DFT results

## amorphous SiO2 with 4.1 OH/nm², inhibitor layer of butanethiol (bound by BuSH + OH* → C4H9S* + H2O), supercell area of 1.45 nm²
rev-vdW-DF2//r2SCAN+rVV10 results
remark: r2SCAN+rVV10 missed its lab check on layers' densities and losses; one patch of a glass that a learned potential made; the full layer is unfavourable at 200 °C and 100 Pa; the slab has a lower form; this layer may not form
saturation coverage θ_sat (filled until no sites remain or further molecules gain over 0.5 eV less than the first): 3.4 molecules per nm²

## a-Si3N4 with an areal density of 4.3 per nm² for NH2 and 4.3 per nm² for NH, inhibitor layer of acetylacetone (enol) (bound by Hacac + NH2* → C5H7O2* + NH3), supercell area of 1.16 nm²
HSE06-D3(BJ)//r2SCAN+rVV10 results
remark: r2SCAN+rVV10 missed its lab check on layers' densities and losses; one patch of a glass that a learned potential made; the slab has a lower form; this layer may not form
saturation coverage θ_sat (filled until no sites remain or further molecules gain over 0.5 eV less than the first): 2.6 molecules per nm²

## clean ruthenium (0001) surface, inhibitor layer of methanethiol (bound by MeSH → CH3S* + ½ H2), supercell area of 1.57 nm²
rev-vdW-DF2//r2SCAN+rVV10 results
remark: r2SCAN+rVV10 missed its lab check on layers' densities and losses
saturation coverage θ_sat (filled until no sites remain or further molecules gain over 1.8 eV less than the first): 6.3 molecules per nm²

## clean copper (111) surface, inhibitor layer of N,N-dimethylaniline (bound by PhNMe2 → C8H10N* + ½ H2), supercell area of 1.48 nm²
r2SCAN+rVV10 results
remark: this method missed its lab check on layers' densities and losses; the full layer is unfavourable at 200 °C and 100 Pa; this layer may not form
saturation coverage θ_sat (filled until no sites remain or further molecules gain over 0.5 eV less than the first): 2.0 molecules per nm²